DFT results

## H segregated at the Σ3 (112)[1-10] symmetric tilt grain boundary in fcc Al, one solute atom per 0.78 nm²
r2SCAN meta-GGA results
remark: not checked against measurements
free-surface segregation energy from an interstitial site in bulk Al (negative if bound), solute left where the cleavage finds it: -0.74 eV